DFT results

[r2SCAN+rVV10] Mn4Fe2Pd2CoNi3 (space group I4mm, tetragonal) (remark: doubtful: it includes the strain energy of another functional's geometry): formation energy referenced to the P4mm phases of Mn2FePdNi2 and Mn2FePdCo2 = -13.43 meV per atom